Simulation summary

r²SCAN gives ZnCuPdSr (R3m) a second-order elastic constant C11 of 122 GPa, a second-order elastic constant C12 of 52.5 GPa, a second-order elastic constant C13 of 25.6 GPa, a second-order elastic constant C33 of 83.6 GPa, a second-order elastic constant C44 of 15.1 GPa and a second-order elastic constant C14 of 3.1 GPa.
r²SCAN gives Ga2Au10Ag (Fmmm) an unscreened Drude plasma energy of 5.53 eV, a minimum unscreened ħω_p over polarizations of 4.84 eV, a −Re(ε)/Im(ε) at a wavelength of 633 nm of 1.2, a percentage of solar radiation absorbed by an opaque slab of 26 %, a luminous transmittance of a 10 nm thick film of 34 % and a spectral width of the hyperbolic regime of 0.00 eV.
r²SCAN gives In4AuBa2Ge3 (P-4m2) a 450 nm reflectance of 57 %, a 550 nm reflectance of 57 %, a 633 nm reflectance of 56 % and a 650 nm reflectance of 56 %.
r²SCAN gives Am2O2Cl (P-3m1) a 6d orbital population per Am atom (occupied states) of 1.1, a band center ε_6d − EF of occupied Am states of -5.04 eV, a 5f orbital population per Am atom (occupied states) of 6.5, a band center ε_5f − EF of occupied Am states of -0.68 eV, a 2p orbital population per O atom (occupied states) of 4.7 and a band center ε_2p − EF of occupied O states of -4.67 eV.
r²SCAN predicts that In2Ag4MgSr (R-3m) has an interband part of Im ε(ω) at a photon energy of 3 eV of 7.3 and an interband part of Im ε(ω) at a photon energy of 5 eV of 2.8.
r²SCAN gives TaV2Ru3 (P4/mmm) a σ_abs/V for a small spherical nanoparticle in water at λ = 400–700 nm of 6.5 μm²/μm³ and a σ_abs/V for a small spherical nanoparticle in water at λ = 700–1350 nm of 3.3 μm²/μm³.
r²SCAN+rVV10 predicts that TlGa4I5 (Immm) has an avg. Bader vol. (Tl) of 31.9 Å3, an avg. Bader vol. (Ga) of 24.8 Å3 and an avg. Bader vol. (I) of 45.6 Å3.
r²SCAN gives Y2ScSi2 (Immm) a total magnetic moment per atom of 0.00 Bohr magnetons per atom.
r²SCAN predicts that the 119Sn nuclear gamma resonance (NGR) spectrum of SnK2F6 (P-3m1) has a Sn Mössbauer isomer shift with respect to CaSnO3 or SnO2 of -0.24 mm/s, a Sn Mössbauer ΔEQ of -0.31 mm/s, an EFG tensor eigenvalue Vzz for Sn of 3.72 ×10²¹ V/m² and a Sn quadrupolar asymmetry parameter ηQ of 0.00.
r²SCAN gives Ga6IrRuBa2 (Fm-3m) (remark: metallic, and in good metals electrons carry most of the heat) a bulk-to-shear modulus ratio of 1.76, a longitudinal wave speed cL of 4.51 km/s, a shear sound velocity of 2.57 km/s, a Debye-averaged speed of sound of 2.85 km/s, a Debye temperature of 300 K and a κL,min of 0.67 W/m·K.
r²SCAN predicts that GdLa5N6 (P1) has a total magnetic moment per atom of 0.58 Bohr magnetons per atom.
r²SCAN predicts that NbTaZr2Ge2 (Immm) has an avg. Bader vol. (Zr) of 15.9 Å3, an avg. Bader vol. (Ta) of 17.4 Å3, an avg. Bader vol. (Nb) of 16.4 Å3 and an avg. Bader vol. (Ge) of 23.1 Å3.
r²SCAN+U predicts that RuNiSr4O8 (Cmmm) has a m(Ni) of 1.18 μB and a m(Ru) of 1.54 μB.
r²SCAN+rVV10 predicts that Y4SiTe3 (P2/c) has an average QTAIM charge of Y of 1.68 e, an average QTAIM charge of Si of -2.30 e and an average QTAIM charge of Te of -1.47 e.
r²SCAN predicts that Fe6Ge2B (P-62m) has a spectral width of the hyperbolic regime of 0.00 eV and an average interband contribution to Im(ε) in the 800–2500 nm range of 44.
r²SCAN predicts that Dy3Se4 (I-43d) has a 5d orbital population per Dy atom (occupied states) of 2.0, a 4p orbital population per Se atom (occupied states) of 4.6 and a band center ε_4p − EF of occupied Se states of -4.94 eV.